Calculated properties

Mo4SSe5Te2 (space group P3m1), +0.8% biaxial strain in the (0001) plane by PBE+D3(BJ) -> perpendicular strain ε⊥ along the (0001) normal -0.313 %